First-principles data

ScTe2 (scandium telluride) (Pa-3), (210) surface plane
functional: r2SCAN+rVV10
remark: perhaps lowered by a distortion
surface energy: 0.33 J/m²

Cs3SbSe3 (P213), (201) surface
functional: r2SCAN+rVV10
surface energy: 0.28 J/m²

TiVGe (P4/nmm), (111) surface
functional: r2SCAN meta-GGA
surface energy: 1.99 J/m²

Cu2InGaSe4 (copper indium gallium selenide) (Pmn2_1), (010) surface plane
functional: r2SCAN meta-GGA
surface energy: 0.19 J/m²

Ge31ReTe8Se24 (R3m), (10-11) surface
functional: r2SCAN+rVV10
surface energy: 0.31 J/m²

Zr10Lu12GeSiO42(312) slab (Cm)
functional: r2SCAN meta-GGA
surface energy: 1.13 J/m²

Mo8WRb8Sb6TeO48(021) slab (C2)
functional: r2SCAN meta-GGA
remark: may be polar
surface energy: 0.57 J/m²

Ni3Ga3Pb intermetallic (P-3m1), (0001) surface plane, no spin
functional: r2SCAN meta-GGA
surface energy: 0.13 J/m²

AgCdAlTe3 (Cm), (112) surface
functional: r2SCAN+rVV10
surface energy: 0.41 J/m²

MgBeSe2 (magnesium beryllium selenide) (Pna2_1), (010) surface plane
functional: r2SCAN+rVV10
surface energy: 0.56 J/m²

ZrGa intermetallic (Cmcm), (111) surface plane
functional: r2SCAN meta-GGA
surface energy: 1.69 J/m²

silicon(II) chloride(010) slab (Cmcm)
functional: r2SCAN+rVV10
surface energy: 0.08 J/m²

Y7CdGa16 intermetallic (Amm2), (111) surface plane, another cut
functional: r2SCAN meta-GGA
surface energy: 1.02 J/m²

BaSc2OsGe (barium scandium osmium germanide) (P4/nmm), (001) surface plane
functional: r2SCAN meta-GGA
surface energy: 0.26 J/m²

Ca3C3Se (P-6m2), (10-11) surface
functional: r2SCAN meta-GGA
remark: may be polar
surface energy: 0.93 J/m²

Cu(NO3)2 (Pmc21), (010) surface
functional: r2SCAN+U+rVV10
surface energy: 0.13 J/m²

TaNi2Be intermetallic (P6_3/mmc), (0001) surface plane, no spin
functional: DFT (PBEsol)
surface energy: 2.90 J/m²

NbLiSeS(10-10) slab (P6_3mc)
functional: r2SCAN+rVV10
surface energy: 1.32 J/m²

Be3B2O3N2(11-20) slab (R3m)
functional: r2SCAN meta-GGA
surface energy: 1.95 J/m²

Ta3Co2PtAu intermetallic (Cmmm), (110) surface plane
functional: r2SCAN meta-GGA
surface energy: 2.21 J/m²

Ag3CdAl2 (P3m1), (10-12) surface
functional: r2SCAN meta-GGA
surface energy: 0.85 J/m²

CaSiTeO6(0001) slab (P6_322)
functional: r2SCAN meta-GGA
surface energy: 1.14 J/m²

Bi3Sr3Ba4KTe3(3-1-21) slab (R3)
functional: r2SCAN+rVV10
surface energy: 0.58 J/m²

Tl2SiO5(20-1) slab (C2/c)
functional: r2SCAN meta-GGA
surface energy: 0.86 J/m²

Ta7AuBiLa7O32(100) slab (P1)
functional: r2SCAN meta-GGA
surface energy: 0.96 J/m²

HgCu2SiTeS3(001) slab (Cm)
functional: r2SCAN meta-GGA
surface energy: 0.30 J/m²

KPtGa6 (P4/mmm), (111) surface
functional: r2SCAN+rVV10
surface energy: 1.07 J/m²

Sn7Cs24As2Te23(11-1) slab (P1)
functional: r2SCAN meta-GGA
surface energy: 0.19 J/m²

VIr4Zn3 (Pmmn), (001) surface
functional: r2SCAN meta-GGA
surface energy: 1.90 J/m²

Au2SiS3(111) slab (Cmce)
functional: r2SCAN+rVV10
remark: perhaps lowered by a distortion
surface energy: 0.34 J/m²

magnesium sulphide(110) slab (P4)
functional: r2SCAN meta-GGA
surface energy: 0.59 J/m²

GaAsO4 (P-421m), (110) surface
functional: r2SCAN meta-GGA
surface energy: 0.89 J/m²